Calculations on the Si-vacancy pair (Si_Ga–V_In) in InGaZnO₄ (IGZO) [P2/m] (with its cations ordered, on the In site with 6 O neighbours at a mean 2.19 Å, net spin 2 μB at charge 0 and 1 μB at charge -1) with DD-r2SCAN (remark: one charge is never the lowest (negative U); the same atoms are lower as another defect; such values missed their lab check) yield a spectral width of the emission at T = 0 K (e⁻ capture, initial q = 0) of 0.52 eV.
Calculations on the As-C pair (As_Ge–C_Ge) in diamond-cubic germanium (net spin 1 μB at charge 0 and 0 μB at charge -1) with r2SCAN meta-GGA (remark: the pair isn't bound at some charges; such values missed their lab check) yield a PL FWHM (0 K, hole capture, initial charge -1) of 0.12 eV.
Calculations on the Sc-vacancy pair (Sc_Si–V_Si) in 4H-silicon carbide [P6₃mc] (on the quasi-cubic site of Si and the quasi-cubic site of Si, net spin 1 μB at charge 0 and 2 μB at charge -1) with HISS (remark: the same atoms are lower as another defect; the spin is unsure; may be a broken-symmetry spin state; such values missed their lab check) yield a spectral width of the emission at T = 0 K (e⁻ capture, initial q = 0) of 0.40 eV and a PL FWHM (0 K, hole capture, initial charge -1) of 0.47 eV.
Calculations on the Si-Si pair (Si_Hf–Si_Hf) in m-hafnium oxide (net spin 1 μB at charge -1 and 0 μB at charge -2) with HISS (remark: one charge is never the lowest (negative U); the host also self-traps holes; such values missed their lab check) yield a PL FWHM (0 K, hole capture, initial charge -2) of 0.63 eV.
With DD-r2SCAN, we obtain for Ag on the Ga site (Ag_Ga) in 3C-gallium phosphide (net spin 3 μB at charge +1 and 2 μB at charge 0) (remark: the spin is unsure; such values missed their lab check) a spectral width of the emission at T = 0 K (e⁻ capture, initial q = +1) of 0.13 eV.
With HSE06 hybrid DFT, we obtain for S on N's site next to a vacancy of Al in wurtzite AlN [P63mc] (net spin 1 μB at charge -1 and 0 μB at charge -2) (remark: such values missed their lab check) a spectral width of the emission at T = 0 K (e⁻ capture, initial q = -1) of 0.57 eV.
With r2SCAN meta-GGA, we obtain for Hg on the Ge site (Hg_Ge) in rutile germanium dioxide (net spin 1 μB at charge -1 and 0 μB at charge -2) (remark: such values missed their lab check) a PL FWHM (0 K, hole capture, initial charge -2) of 0.55 eV.
With HISS, we obtain for Sn on the Mg site (Sn_Mg) in periclase (magnesium oxide) (net spin 1 μB at charge +1 and 0 μB at charge 0) (remark: one charge is never the lowest (negative U); such values missed their lab check) a spectral width of the emission at T = 0 K (e⁻ capture, initial q = +1) of 0.80 eV and a PL FWHM (0 K, hole capture, initial charge 0) of 0.78 eV.
Calculations on the Ga-vacancy pair (Ga_Hf–V_O) in ordered Hf₀.₅Zr₀.₅O₂ [Pc] (on the O site with 2 Hf + 1 Zr neighbours at a mean 2.11 Å, net spin 1 μB at charge 0 and 0 μB at charge -1) with DD-r2SCAN (remark: one charge is never the lowest (negative U); one vibration describes it poorly; the host also self-traps holes; such values missed their lab check) yield a PL FWHM (0 K, hole capture, initial charge -1) of 0.47 eV.
With HISS, we obtain for the Hf-vacancy pair (Hf_Si–V_N) in beta-silicon nitride (on the N site with 3 Si neighbours at a mean 1.74 Å, net spin 1 μB at charge -2 and 0 μB at charge -3) (remark: such values missed their lab check) a PL FWHM (0 K, hole capture, initial charge -3) of 0.65 eV.
With r2SCAN meta-GGA, we obtain for Ge on Si's site next to interstitial Na in alpha-quartz SiO2 [P3221] (net spin 1 μB at charge 0 and 0 μB at charge -1, in a metastable form at charge 0) (remark: it has rearranged away from the named sites; one charge is never the lowest (negative U); such values missed their lab check) a spectral width of the emission at T = 0 K (e⁻ capture, initial q = 0) of 0.64 eV and a PL FWHM (0 K, hole capture, initial charge -1) of 0.60 eV.
With r2SCAN meta-GGA, we obtain for Hf on Ga's site next to a vacancy of Ga in β-Ga2O3 [C2/m] (on the Ga site with 4 O neighbours at a mean 1.84 Å and the Ga site with 4 O neighbours at a mean 1.84 Å, net spin 1 μB at charge -1 and 0 μB at charge -2, in a metastable form at charge -2) (remark: it has rearranged away from the named sites; one charge is never the lowest (negative U); the host also self-traps holes; such values missed their lab check) a PL FWHM (0 K, hole capture, initial charge -2) of 0.40 eV.
Calculations on S on C's site in C [Fd-3m] (net spin 1 μB at charge +1 and 0 μB at charge 0) with HSE06 hybrid DFT (remark: such values missed their lab check) yield a PL FWHM (0 K, hole capture, initial charge 0) of 0.37 eV.
With HSE06 hybrid DFT, we obtain for N on the O site (N_O) in cuprite (cuprous oxide) (net spin 2 μB at charge +1 and 1 μB at charge 0) (remark: such values missed their lab check) a spectral width of the emission at T = 0 K (e⁻ capture, initial q = +1) of 0.12 eV.
With r2SCAN meta-GGA, we obtain for Ta on Al's site in alpha-Al2O3 [R-3c] (net spin 1 μB at charge -3 and 0 μB at charge -4, in a metastable form at charge -4) (remark: one charge is never the lowest (negative U); one charge would lose its carrier to a band; such values missed their lab check) a PL FWHM (0 K, hole capture, initial charge -4) of 0.65 eV.
Calculations on the B-S pair (B_Si–S_Si) in diamond cubic silicon (net spin 0 μB at charge +1 and 1 μB at charge 0) with DD-r2SCAN (remark: such values missed their lab check) yield a spectral width of the emission at T = 0 K (e⁻ capture, initial q = +1) of 0.08 eV and a PL FWHM (0 K, hole capture, initial charge 0) of 0.09 eV.